Formula & Symmetry & System & Theory & Smallest HSE06 direct gap between the first and second conduction bands near the band edge (up to 5 eV) [eV] \\
\hline
AgAlGeSe4 & I-4 & carriers: electrons & HSE06 & 1.09 \\